Relaxed structures from a DFT study of interstitial O near the interface of SiO2 on Si(111)

They can include metastable forms and reference structures, such as a clean host or a free molecule. Learned potentials proposed many of the starting structures, and made any amorphous part.

A periodic cell (H6O86Si182, charge -1, net moment 1 μB), relaxed in r2SCAN:
274
Lattice="11.5491 0 0 0 13.3358 0 -0.2515 0.7446 30.4363" pbc="T T T"
Si 11.147 0.453 0.495
Si 9.541 3.661 0.525
O 1.006 13.001 0.462
Si 7.64 0.212 0.622
Si 1.968 3.432 0.736
Si 0.052 6.891 0.723
Si 3.805 6.886 0.746
Si 1.989 10.131 0.75
Si 9.624 10.246 0.656
Si 5.654 10.313 0.704
Si 3.905 0.36 0.784
Si 5.691 3.576 0.803
Si 7.632 6.863 0.846
Si 7.672 2.462 1.377
Si 11.434 2.563 1.434
Si 7.634 9.161 1.367
Si 1.921 5.701 1.478
Si 9.62 5.82 1.466
Si -0.009 9.126 1.477
Si 2.138 12.339 1.451
Si 5.763 12.506 1.502
Si 9.517 12.457 1.466
Si 5.701 5.779 1.578
Si 3.864 9.063 1.575
Si 3.838 2.475 1.742
Si 7.668 2.468 3.773
Si 11.484 2.486 3.809
Si 1.892 5.761 3.844
Si 9.604 5.793 3.827
Si 7.643 9.149 3.767
Si 11.503 9.129 3.832
Si 1.877 12.473 3.805
Si 9.569 12.477 3.82
Si 5.705 5.805 3.912
Si 3.812 9.13 3.904
Si 5.726 12.491 3.857
Si 3.813 2.471 4.033
Si 1.844 1.346 4.639
Si 9.572 1.362 4.604
Si 7.664 4.686 4.597
Si 11.507 4.684 4.641
Si 1.873 7.999 4.613
Si 9.563 8.028 4.592
Si 3.796 11.371 4.636
Si 7.651 11.354 4.607
Si 11.498 11.359 4.597
Si 5.769 1.359 4.666
Si 3.797 4.703 4.721
Si 5.748 8.036 4.65
Si 1.851 1.347 7.002
Si 5.75 1.353 7.012
Si 9.573 1.358 6.969
Si -0.044 4.692 6.992
Si 3.801 4.7 7.049
Si 7.664 4.694 6.96
Si 1.876 8.014 6.968
Si 5.742 8.036 7.002
Si 9.57 8.028 6.967
Si -0.055 11.36 6.96
Si 3.799 11.367 6.997
Si 7.655 11.351 6.97
Si 1.862 10.238 7.744
Si 7.664 0.23 7.769
Si 11.478 0.232 7.779
Si 3.8 0.255 7.78
Si 1.869 3.573 7.782
Si 5.748 3.584 7.762
Si 9.576 3.58 7.751
Si -0.049 6.919 7.759
Si 3.806 6.928 7.776
Si 7.656 6.911 7.776
Si 9.579 10.247 7.764
Si 5.73 10.258 7.774
Si 3.801 0.254 10.148
Si 1.875 3.579 10.13
Si 5.757 3.583 10.107
Si 9.579 3.587 10.102
Si -0.035 6.921 10.119
Si 3.807 6.918 10.122
Si 7.654 6.918 10.142
Si 1.857 10.231 10.101
Si 5.732 10.257 10.131
Si 9.582 10.252 10.131
Si -0.074 13.568 10.139
Si 7.656 13.566 10.121
Si -0.062 2.466 10.886
Si 3.825 2.501 10.886
Si 7.673 2.452 10.884
Si 1.889 5.801 10.91
Si 5.72 5.793 10.91
Si 9.593 5.812 10.887
Si -0.061 9.128 10.941
Si 3.793 9.143 10.876
Si 7.66 9.149 10.917
Si 1.862 12.447 10.878
Si 5.732 12.472 10.929
Si 9.552 12.463 10.957
Si 7.686 2.449 13.233
Si -0.057 2.472 13.231
Si 3.838 2.53 13.235
Si 9.607 5.819 13.234
Si 3.785 9.142 13.217
Si 1.849 12.432 13.226
Si 1.9 5.802 13.273
Si 5.711 5.785 13.271
Si -0.077 9.12 13.321
Si 7.663 9.156 13.281
Si 5.728 12.474 13.297
Si 9.524 12.474 13.333
Si 1.91 1.356 13.846
Si 7.686 4.683 13.932
Si 5.718 8.033 13.948
Si 5.738 1.391 14.015
Si -0.031 4.688 14.025
Si 1.889 8.022 14.049
Si 3.787 11.347 14.019
Si 9.596 1.374 14.115
Si 9.534 8 14.131
Si -0.1 11.359 14.067
Si 3.793 4.715 14.183
Si 7.611 11.343 14.189
Si 1.946 1.337 16.132
Si 7.709 4.653 16.247
Si 5.708 8.036 16.267
Si 5.731 1.405 16.358
Si -0.003 4.702 16.376
Si 1.899 8.03 16.405
Si 3.752 11.338 16.366
Si 11.385 11.355 16.427
Si 9.623 1.401 16.51
Si 9.493 7.937 16.528
Si 3.79 4.726 16.634
Si 7.564 11.325 16.617
Si 3.818 13.576 17.036
Si 1.778 10.269 17.09
Si 0.082 13.614 17.072
Si 1.829 3.444 17.157
Si 5.818 3.632 17.157
Si 9.627 3.674 17.241
Si 7.463 6.784 17.159
Si -0.022 6.92 17.172
Si 7.622 13.641 17.169
Si 3.866 7.045 17.31
Si 5.566 10.152 17.274
Si 9.503 10.153 17.319
H 3.776 13.607 18.518
O 1.535 2.993 18.74
O 6.923 6.464 18.716
O 1.651 10.313 18.726
O 0.545 13.785 18.662
O 7.427 0.545 18.796
O 6.161 3.862 18.77
O 9.726 3.911 18.886
O 4.139 7.443 18.919
O 5.238 9.858 18.893
O 9.558 9.932 18.974
Si 0.158 6.831 19.504
Si 1.196 1.634 19.557
Si 6.563 5.169 19.651
H 1.187 5.848 19.914
Si 4.526 8.737 19.854
O 10.233 6.294 20.035
O 0.585 8.297 20.119
Si 1.603 9.57 20.148
O 7.98 11.678 20.069
Si 9.516 4.836 20.211
Si 8.024 13.285 20.155
O 2.533 1.094 20.289
Si 8.9 10.388 20.378
O 9.533 13.803 20.363
O 7.923 4.908 20.488
O 3.127 9.193 20.529
O 0.125 1.925 20.729
O 5.293 5.376 20.652
O 5.513 8.518 21.144
O 7.973 9.266 21.078
O 1.108 10.666 21.221
Si 10.635 0.915 21.447
O 10.042 10.748 21.445
O 7.178 13.777 21.406
O 10.155 4.183 21.526
O 4.759 1.431 21.56
Si 3.16 1.481 21.717
Si -0.121 11.311 22.025
O -0.149 12.924 21.955
Si 6.679 9.21 22.052
O 2.681 2.97 22.155
Si 5.148 5.536 22.256
Si 6.034 0.917 22.395
O 1.329 6.82 22.619
O 6.281 10.693 22.581
O 10.005 1.802 22.657
O 6.579 6.153 22.66
O 3.887 6.459 22.721
Si 10.409 3.37 22.882
O 2.66 13.784 22.871
H 0.551 7.229 23.005
O 5.078 4.135 23.064
O 6.639 2.079 23.326
O 0.393 3.458 23.301
O 5.577 13.052 23.349
Si 1.963 3.404 23.55
O 7.024 8.467 23.471
Si 2.524 6.357 23.614
O 0.013 10.852 23.556
Si 6.03 11.613 23.887
Si 6.957 6.943 24.002
Si 5.969 3.302 24.12
O 9.626 4.049 24.107
O 2.441 4.823 24.092
Si 2.257 0.717 24.425
O 8.379 6.395 24.578
O 2.321 2.308 24.682
O 0.733 13.608 24.664
O 7.157 4.134 24.799
O 4.815 11.085 24.805
O 7.335 11.765 24.849
H 9.85 13.042 24.811
Si 8.586 4.835 25.03
O 2.384 7.176 25.014
Si 0.718 10.592 24.973
O 2.3 10.884 24.964
O 5.748 6.639 25.061
O 5.005 2.793 25.313
O 0.574 9.03 25.303
O 3.281 13.263 25.393
Si 3.54 11.678 25.604
Si 11.078 13.059 25.601
Si 1.472 7.95 26.102
O 0.007 11.563 26.053
Si 7.548 12.011 26.44
O 9.015 4.788 26.582
Si 5.678 6.229 26.637
O 7.554 13.584 26.805
Si 4.994 3.177 26.889
O 8.945 11.317 26.88
O 10.867 13.989 26.891
O 5.653 4.657 27.001
O 0.344 7.127 26.951
O 7.02 6.916 27.182
O 2.463 8.612 27.201
O 3.765 11.451 27.192
O 4.33 6.799 27.287
O 6.368 11.317 27.271
O 3.514 3.159 27.517
O 10.875 3.246 27.545
O 5.845 2.075 27.698
O 8.378 2.543 27.703
Si 9.373 3.798 27.811
O 10.623 9.366 27.773
Si 7.288 1.394 27.92
Si -0.212 1.749 27.965
Si 3.765 8.105 28.026
O 4.92 9.229 27.974
Si 5.033 10.839 28.004
O 1.391 1.719 28.073
O 9.466 7.05 28.096
Si 10.906 7.782 28.07
O 8.043 9.217 28.132
Si 9.292 10.257 28.051
Si 7.955 7.607 28.268
Si 2.616 2.557 28.717
O 10.555 1.41 29.344
O 9.261 4.453 29.293
O 7.354 0.782 29.41
O 9.436 11.063 29.439
O 0.027 7.612 29.52
O 3.404 7.733 29.541
O 5.082 11.315 29.535
O 3.49 1.522 29.616
O 2.004 3.806 29.573
O 7.274 7.263 29.672
H 1.768 10.881 29.692
H 5.271 4.347 29.756

A periodic cell (H6O86Si182), relaxed in r2SCAN:
274
Lattice="11.5491 0 0 0 13.3358 0 -0.2515 0.7446 30.4363" pbc="T T T"
O 0.762 3.01 0.51
Si 2.244 3.652 0.532
Si 7.561 0.193 0.641
Si 9.352 3.615 0.581
Si 11.29 0.185 0.707
Si 3.755 0.401 0.739
Si 0.035 6.869 0.726
Si 3.794 7.001 0.742
Si 9.521 10.185 0.67
Si 1.815 10.277 0.703
Si 5.59 10.343 0.687
Si 5.628 3.582 0.829
Si 7.6 6.829 0.854
Si 7.542 2.439 1.435
Si 7.535 9.129 1.364
Si 1.794 12.538 1.383
Si 11.134 2.379 1.466
Si 1.958 5.8 1.495
Si 9.596 5.789 1.484
Si 11.461 9.112 1.474
Si 3.736 9.2 1.524
Si 9.434 12.375 1.49
Si 5.629 12.527 1.497
Si 5.647 5.802 1.588
Si 3.801 2.481 1.758
Si 7.604 2.462 3.813
Si 11.427 2.49 3.821
Si 9.564 5.796 3.84
Si 7.588 9.149 3.763
Si 11.452 9.131 3.829
Si 1.819 12.499 3.774
Si 9.509 12.461 3.839
Si 1.868 5.774 3.853
Si 5.666 5.817 3.919
Si 3.75 9.155 3.868
Si 5.662 12.495 3.855
Si 3.753 2.489 4.044
Si 9.517 1.354 4.62
Si 7.62 4.693 4.61
Si 11.472 4.695 4.642
Si 1.826 8.013 4.614
Si 9.511 8.035 4.597
Si 5.684 8.055 4.639
Si 3.727 11.387 4.628
Si 7.584 11.354 4.615
Si 11.455 11.366 4.594
Si 1.787 1.355 4.651
Si 5.699 1.359 4.687
Si 3.762 4.717 4.738
Si 1.809 1.354 7.013
Si 5.701 1.357 7.03
Si 9.527 1.359 6.982
Si 7.623 4.704 6.97
Si 11.472 4.702 6.994
Si 1.836 8.027 6.97
Si 5.691 8.05 6.996
Si 9.527 8.036 6.971
Si 3.745 11.38 6.992
Si 7.604 11.356 6.976
Si 11.455 11.369 6.96
Si 3.764 4.709 7.063
Si 7.617 0.234 7.785
Si 11.435 0.239 7.793
Si 3.753 0.261 7.799
Si 1.829 3.583 7.795
Si 5.709 3.591 7.778
Si 9.538 3.588 7.756
Si 3.762 6.94 7.788
Si 7.607 6.926 7.779
Si 11.46 6.929 7.764
Si 1.818 10.249 7.755
Si 5.676 10.27 7.78
Si 9.535 10.258 7.767
Si 1.841 3.591 10.143
Si 5.722 3.594 10.122
Si 9.545 3.596 10.107
Si -0.07 6.933 10.126
Si 3.771 6.932 10.135
Si 7.614 6.932 10.147
Si 1.82 10.244 10.112
Si 5.69 10.27 10.139
Si 9.546 10.265 10.137
Si 7.619 13.574 10.137
Si 3.765 0.263 10.167
Si 11.44 13.578 10.154
Si 3.789 2.513 10.906
Si 7.638 2.463 10.899
Si 11.451 2.479 10.9
Si 1.852 5.815 10.926
Si 5.683 5.806 10.926
Si 9.555 5.823 10.891
Si 3.754 9.157 10.893
Si 7.621 9.164 10.926
Si 1.825 12.458 10.9
Si 11.453 9.141 10.953
Si 5.695 12.482 10.953
Si 9.516 12.474 10.976
Si -0.084 2.486 13.244
Si 7.66 2.462 13.247
Si 9.58 5.828 13.238
Si 3.757 9.157 13.234
Si 1.825 12.445 13.246
Si 3.811 2.542 13.254
Si 1.874 5.818 13.291
Si 5.684 5.798 13.287
Si -0.1 9.135 13.332
Si 7.635 9.171 13.29
Si 5.704 12.485 13.322
Si 9.499 12.485 13.352
Si 1.881 1.37 13.866
Si 7.661 4.696 13.947
Si 5.712 1.404 14.038
Si -0.058 4.703 14.041
Si 5.69 8.048 13.964
Si 3.761 11.36 14.046
Si 9.57 1.388 14.129
Si 1.863 8.038 14.072
Si 9.509 8.011 14.128
Si 11.426 11.372 14.087
Si 3.765 4.729 14.203
Si 7.588 11.354 14.216
Si 1.929 1.35 16.151
Si 7.698 4.665 16.261
Si 5.694 8.053 16.281
Si 5.716 1.421 16.381
Si -0.016 4.72 16.391
Si 1.885 8.048 16.43
Si 3.741 11.35 16.394
Si 11.379 11.369 16.446
Si 9.608 1.419 16.521
Si 9.483 7.945 16.517
Si 7.563 11.336 16.648
Si 3.773 4.741 16.654
Si 1.768 10.286 17.127
Si 0.064 13.629 17.091
Si 3.801 13.591 17.053
Si 1.814 3.458 17.176
Si 5.805 3.651 17.174
Si 7.457 6.802 17.157
Si -0.038 6.938 17.186
Si 7.614 13.658 17.186
Si 9.619 3.688 17.259
Si 3.856 7.062 17.331
Si 9.509 10.146 17.325
Si 5.563 10.167 17.297
H 3.756 13.624 18.533
O 0.521 0.468 18.678
O 6.938 6.491 18.717
O 7.442 0.576 18.811
O 1.52 3.004 18.755
O 6.156 3.893 18.781
O 1.639 10.333 18.761
O 9.737 3.922 18.9
O 4.141 7.459 18.934
O 5.244 9.87 18.911
O 9.611 9.859 18.966
Si 0.167 6.845 19.517
Si 1.189 1.643 19.576
Si 6.577 5.199 19.656
H 1.209 5.859 19.886
Si 4.538 8.746 19.878
O 8.085 11.667 19.941
O 10.253 6.299 20.061
O 0.601 8.303 20.141
Si 8.055 13.263 20.141
Si 9.529 4.843 20.231
Si 1.612 9.583 20.184
O 2.533 1.092 20.282
O 9.522 0.521 20.412
Si 8.947 10.367 20.353
O 7.935 4.925 20.487
O 3.14 9.208 20.548
O 5.319 5.432 20.658
O 0.135 1.934 20.759
O 7.983 9.284 21.057
O 5.533 8.524 21.159
O 1.124 10.664 21.274
O 10.063 10.742 21.438
O 7.155 13.586 21.403
Si 10.643 0.934 21.491
O 4.785 1.354 21.521
O 10.151 4.187 21.55
Si 3.191 1.456 21.703
O -0.153 12.927 21.972
O 2.77 2.96 22.147
Si 6.709 9.221 22.056
Si -0.119 11.314 22.056
Si 5.205 5.571 22.266
Si 6.061 0.865 22.368
O 1.38 6.764 22.581
O 6.297 10.704 22.576
O 10.055 1.828 22.716
O 6.647 6.17 22.668
O 3.945 6.487 22.746
Si 10.479 3.397 22.906
O 2.679 13.771 22.862
O 5.151 4.151 23.037
H 0.568 7.117 22.95
O 6.735 2.089 23.163
O 0.482 3.484 23.243
O 5.614 13.079 23.42
Si 2.044 3.406 23.534
O 7.096 8.48 23.468
Si 2.566 6.351 23.609
O -0.022 10.87 23.595
Si 6.051 11.609 23.894
Si 6.084 3.28 24.02
Si 7.024 6.956 24.013
O 2.529 4.817 24.094
O 9.777 4.108 24.163
Si 2.291 0.716 24.418
O 8.422 6.388 24.639
O 2.377 2.305 24.669
O 7.273 4.09 24.719
O 0.762 13.625 24.663
O 4.827 11.067 24.793
O 7.364 11.718 24.849
O 2.302 10.886 24.941
O 2.363 7.182 24.993
Si 0.715 10.617 25
H 9.875 13.138 24.954
Si 8.663 4.82 25.061
O 5.791 6.674 25.051
O 5.157 2.702 25.208
O 0.568 9.058 25.349
O 3.304 13.252 25.39
Si 3.551 11.663 25.586
Si 11.146 13.121 25.673
Si 1.47 7.95 26.099
O 0.05 11.607 26.096
Si 7.575 11.948 26.44
O 9.044 4.682 26.628
Si 5.712 6.219 26.611
Si 5.117 3.139 26.764
O 7.591 13.512 26.83
O 5.73 4.634 26.888
O 8.967 11.249 26.881
O 11.043 0.735 26.961
O 0.351 7.114 26.952
O 7.05 6.882 27.189
O 2.486 8.58 27.194
O 3.773 11.418 27.173
O 3.625 3.105 27.331
O 4.364 6.758 27.291
O 6.385 11.259 27.261
O 5.944 2.08 27.645
O 8.499 2.401 27.77
O 10.636 9.337 27.826
Si 7.331 1.327 27.932
O 10.898 3.24 27.878
Si 9.364 3.744 27.911
Si 3.784 8.069 28.017
O 4.933 9.199 27.982
Si 5.039 10.809 27.986
Si -0.074 1.745 28.134
O 9.483 7.005 28.119
Si 10.919 7.747 28.083
Si 9.293 10.216 28.078
O 1.516 1.893 28.176
O 8.053 9.17 28.168
Si 7.97 7.561 28.289
Si 2.818 2.7 28.653
O 7.308 0.739 29.436
O 2.505 4.104 29.431
O 9.063 4.431 29.353
O 10.924 1.087 29.505
O 0.043 7.561 29.534
O 3.41 7.719 29.537
O 9.394 11.043 29.46
O 5.074 11.319 29.509
O 3.62 1.633 29.594
H 1.592 10.95 29.648
O 7.27 7.213 29.686
H 5.271 4.334 29.779

A periodic cell (H6O86Si182), relaxed in r2SCAN:
274
Lattice="11.5491 0 0 0 13.3358 0 -0.2515 0.7446 30.4363" pbc="T T T"
Si 11.154 0.447 0.492
Si 9.55 3.654 0.522
O 1.007 12.984 0.461
Si 7.646 0.206 0.617
Si 1.978 3.427 0.733
Si 0.059 6.884 0.72
Si 3.813 6.88 0.743
Si 2.001 10.122 0.747
Si 9.633 10.242 0.652
Si 5.662 10.306 0.699
Si 3.911 0.354 0.778
Si 5.702 3.569 0.799
Si 7.64 6.855 0.844
Si 7.681 2.455 1.375
Si 11.444 2.557 1.432
Si 7.643 9.154 1.362
Si 2.145 12.332 1.444
Si 1.928 5.696 1.476
Si 9.628 5.812 1.466
Si 0 9.121 1.473
Si 5.769 12.499 1.497
Si 9.522 12.452 1.463
Si 5.708 5.772 1.575
Si 3.874 9.056 1.576
Si 3.849 2.469 1.737
Si 7.675 2.462 3.77
Si 11.491 2.481 3.806
Si 1.9 5.756 3.842
Si 9.611 5.786 3.826
Si 7.65 9.142 3.762
Si 11.509 9.123 3.827
Si 1.885 12.466 3.802
Si 9.576 12.471 3.817
Si 5.711 5.798 3.908
Si 3.82 9.124 3.904
Si 5.733 12.484 3.853
Si 3.822 2.466 4.028
Si 1.85 1.342 4.638
Si 9.578 1.357 4.604
Si -0.036 4.679 4.642
Si 7.669 4.681 4.597
Si 1.877 7.995 4.614
Si 9.568 8.023 4.592
Si 7.656 11.348 4.607
Si 3.801 11.366 4.638
Si 11.503 11.354 4.596
Si 5.775 1.353 4.666
Si 3.802 4.698 4.721
Si 5.754 8.03 4.651
Si 1.856 1.344 7.001
Si 5.754 1.349 7.013
Si 9.577 1.355 6.969
Si -0.04 4.689 6.993
Si 3.804 4.696 7.049
Si 7.666 4.691 6.961
Si 1.879 8.011 6.969
Si 5.747 8.031 7.003
Si 9.574 8.025 6.967
Si 7.659 11.348 6.971
Si -0.053 11.357 6.959
Si 3.802 11.364 6.998
Si 1.863 10.237 7.748
Si 7.666 0.228 7.776
Si 11.48 0.231 7.783
Si 3.802 0.252 7.785
Si 1.87 3.571 7.788
Si 5.749 3.581 7.768
Si 9.577 3.578 7.756
Si -0.048 6.917 7.765
Si 3.806 6.926 7.781
Si 7.658 6.909 7.782
Si 9.58 10.245 7.769
Si 5.731 10.255 7.78
Si 1.871 3.579 10.136
Si 5.752 3.584 10.114
Si 9.574 3.587 10.107
Si -0.039 6.922 10.126
Si 3.803 6.919 10.128
Si 7.65 6.918 10.148
Si 1.853 10.233 10.106
Si 5.728 10.257 10.137
Si 9.578 10.253 10.138
Si -0.077 13.569 10.145
Si 7.654 13.567 10.128
Si 3.799 0.254 10.154
Si -0.069 2.469 10.897
Si 3.819 2.502 10.898
Si 7.667 2.453 10.896
Si 1.883 5.802 10.921
Si 5.713 5.795 10.921
Si 9.587 5.813 10.898
Si 3.786 9.145 10.886
Si 7.655 9.151 10.929
Si 1.857 12.449 10.89
Si 5.727 12.473 10.941
Si -0.066 9.13 10.952
Si 9.547 12.465 10.969
Si -0.067 2.475 13.242
Si 3.829 2.533 13.246
Si 7.678 2.453 13.245
Si 9.599 5.821 13.245
Si 3.776 9.146 13.228
Si 1.843 12.436 13.237
Si 1.892 5.805 13.285
Si 5.702 5.788 13.282
Si -0.084 9.124 13.332
Si 7.655 9.159 13.292
Si 5.721 12.477 13.309
Si 9.517 12.477 13.345
Si 1.899 1.361 13.86
Si 7.677 4.687 13.946
Si 5.728 1.394 14.03
Si -0.041 4.692 14.04
Si 5.708 8.037 13.963
Si 3.778 11.352 14.033
Si 9.585 1.378 14.13
Si 1.879 8.025 14.063
Si 9.525 8.004 14.143
Si -0.109 11.363 14.08
Si 3.782 4.719 14.198
Si 7.603 11.347 14.206
Si 1.933 1.342 16.146
Si 7.697 4.657 16.259
Si 5.696 8.042 16.28
Si 5.718 1.409 16.373
Si -0.015 4.709 16.39
Si 1.886 8.034 16.418
Si 3.741 11.344 16.38
Si 11.374 11.36 16.44
Si 9.61 1.406 16.526
Si 9.483 7.941 16.54
Si 3.777 4.73 16.649
Si 7.554 11.33 16.635
Si 3.803 13.581 17.049
Si 1.766 10.274 17.103
Si 0.07 13.619 17.087
Si 1.816 3.449 17.172
Si 5.806 3.637 17.17
Si 7.451 6.789 17.171
Si -0.034 6.926 17.187
Si 7.609 13.647 17.186
Si 9.615 3.679 17.254
Si 3.854 7.051 17.324
Si 5.554 10.158 17.289
Si 9.493 10.154 17.333
H 3.759 13.614 18.53
O 6.912 6.468 18.723
O 1.64 10.317 18.735
O 0.536 13.79 18.672
O 7.415 0.554 18.809
O 1.521 2.995 18.75
O 6.155 3.867 18.778
O 9.716 3.919 18.894
O 4.127 7.45 18.929
O 5.224 9.863 18.902
O 9.555 9.923 18.982
Si 0.148 6.838 19.521
Si 1.186 1.637 19.573
Si 6.554 5.173 19.663
H 1.181 5.854 19.921
Si 4.515 8.742 19.868
O 10.223 6.301 20.043
O 0.575 8.305 20.129
O 7.981 11.678 20.05
Si 9.508 4.841 20.224
Si 1.592 9.578 20.162
Si 8.017 13.284 20.164
O 2.525 1.096 20.295
Si 8.894 10.388 20.385
O 9.522 13.81 20.371
O 7.915 4.913 20.497
O 3.116 9.199 20.538
O 0.113 1.927 20.74
O 5.283 5.381 20.658
O 7.962 9.27 21.081
O 5.504 8.522 21.151
O 1.096 10.677 21.228
O 7.167 13.752 21.419
Si 10.622 0.92 21.461
O 10.151 4.187 21.533
O 10.031 10.755 21.452
O 4.755 1.422 21.561
Si 3.156 1.477 21.725
Si -0.133 11.316 22.037
O -0.163 12.929 21.968
Si 6.67 9.216 22.061
O 2.681 2.967 22.163
Si 5.14 5.541 22.263
Si 6.027 0.912 22.404
O 1.316 6.808 22.625
O 6.271 10.701 22.583
O 9.995 1.81 22.668
O 6.571 6.161 22.663
O 3.876 6.462 22.723
Si 10.408 3.376 22.892
O 2.654 13.78 22.877
H 0.534 7.205 23.016
O 5.075 4.139 23.068
O 6.639 2.083 23.319
O 0.393 3.457 23.304
O 5.569 13.058 23.37
O 7.016 8.474 23.478
Si 1.962 3.402 23.557
Si 2.516 6.352 23.618
O 0.002 10.85 23.565
Si 6.023 11.613 23.894
Si 6.951 6.948 24.006
Si 5.97 3.303 24.118
O 9.631 4.061 24.116
O 2.442 4.82 24.1
Si 2.252 0.714 24.431
O 8.372 6.401 24.584
O 2.318 2.304 24.689
O 0.727 13.606 24.669
O 7.158 4.135 24.798
O 4.81 11.081 24.813
H 9.844 13.037 24.818
O 7.332 11.758 24.852
Si 8.583 4.841 25.033
O 2.38 7.176 25.016
Si 0.711 10.589 24.981
O 2.293 10.879 24.969
O 5.742 6.64 25.065
O 5.01 2.788 25.312
O 0.567 9.027 25.311
O 3.274 13.259 25.4
Si 3.534 11.673 25.609
Si 11.073 13.056 25.605
Si 1.468 7.947 26.104
O 0.003 11.562 26.061
Si 7.548 12.006 26.441
O 9.008 4.79 26.587
Si 5.675 6.226 26.639
O 7.557 13.578 26.807
Si 4.998 3.173 26.886
O 8.943 11.309 26.882
O 10.861 13.987 26.896
O 5.656 4.654 27.003
O 0.344 7.119 26.953
O 7.016 6.917 27.185
O 2.459 8.607 27.206
O 3.761 11.446 27.198
O 4.328 6.791 27.293
O 6.369 11.313 27.277
O 3.518 3.155 27.516
O 10.878 3.247 27.546
O 5.848 2.073 27.701
O 8.382 2.539 27.71
Si 9.375 3.796 27.809
O 10.624 9.36 27.779
Si 7.291 1.39 27.917
Si -0.212 1.749 27.962
Si 3.763 8.1 28.024
O 4.919 9.224 27.979
Si 5.032 10.834 28.002
O 1.391 1.716 28.076
O 9.465 7.044 28.101
Si 10.906 7.774 28.069
Si 9.293 10.252 28.053
O 8.045 9.213 28.15
Si 7.955 7.602 28.269
Si 2.619 2.552 28.711
O 10.558 1.413 29.347
O 9.267 4.449 29.295
O 7.357 0.777 29.41
O 9.444 11.063 29.44
O 0.029 7.602 29.521
O 3.405 7.73 29.544
O 5.082 11.308 29.537
O 3.493 1.517 29.615
O 2.013 3.801 29.575
O 7.279 7.249 29.676
H 1.782 10.869 29.691
H 5.283 4.34 29.753
